Calculated properties

PbCdSSe (P2/m) was studied in PBEsol, where its atomic volume equals 24.1 Å³/atom.